{"formula": "fluorinated bixbyite In₂O₃(111) with 3.4 F/nm²", "case": "ligand transfer F* + Hacac → acac* + HF, which hands acac to a top In atom (originally bonded to 3 O and 3 F), cell area 1.78 nm²", "xc": "rev-vdW-DF2//r2SCAN+rVV10", "remark": "not checked against measurements; the reagent may bind far more strongly at the surface's O", "adsorption energy of the reactant in the initial state, negative when bound [eV]": -0.69}
{"formula": "isolated Pt adatom on strained Rh(111) (in-plane ε_xx = ε_yy = −3%)", "xc": "r2SCAN+rVV10", "remark": "this method missed its lab check on metal adatoms; the slab's magnetism may be an artefact", "energy of adsorption from the free atom (negative for stable adsorption) [eV]": -4.947}